{"compound": "La2Be2O5", "space_group": "C2/c", "system": "at 300 K", "method": "r2SCAN meta-GGA", "heat-carrier mean free path (median) [nm]": 2.8, "median group velocity of heat-carrying phonons [km s⁻¹]": 2.3, "median phonon lifetime (heat-carrying modes) [ps]": 1.6}
{"compound": "chalcopyrite AgAlSe2", "space_group": "I-42d", "system": "Ag 3d5/2 core level", "method": "HSE06 hybrid DFT", "core-level-to-VBM binding energy difference [eV]": 364.92}
{"compound": "WMo3Te6Se2", "space_group": "P-6m2, no. 187", "method": "r2SCAN + SOC", "remark": "The undoped crystal's own electrons and holes change the coefficient by 10 μV/K or more up to 10¹⁹ per cm³ at 600 K and up to 10²⁰ at 900 K, and the second set's often at heavier doping and lower temperature too. Those values, of which some even have their sign reversed, hang on the gap, and on giving electrons and holes the same relaxation time. r2SCAN usually makes a gap too narrow", "carrier concentration n = p in the undoped material at 300 K [cm⁻³]": 9.4e+15, "carrier concentration n = p in the undoped material at 600 K [cm⁻³]": 1.5e+18, "carrier concentration n = p in the undoped material at 900 K [cm⁻³]": 1.1e+19}
{"compound": "WFeB", "space_group": "Pnma", "method": "r2SCAN meta-GGA", "remark": "without LO-TO splitting", "highest phonon wavenumber at q = 0 (without LO–TO splitting) [cm⁻¹]": 569}